Calculated properties

Crystal, Symmetry, Case, Theory, Remark, γ_surf [J/m^2]
Sc2TiZn3 intermetallic, "P4/mmm, no. 123", "(101) surface plane, 12.3-Å-thick slab", HSE06 hybrid DFT, doubtful: it includes the strain energy of another functional's geometry, 1.8
Rh3Ni intermetallic, "Pm-3m, no. 221", "(111) surface plane, 10.7-Å-thick slab", r2SCAN meta-GGA, doubtful: it includes the strain energy of another functional's geometry, 2.0
PtPd4Ni4, I4/mmm, "(110) surface, 11.3 Å film", EAM (force field), -, 1.6
Ag3CuIn3, P63/mmc, "(0001) surface, 11.2 Å film", rev-vdW-DF2, doubtful: it includes the strain energy of another functional's geometry, 0.8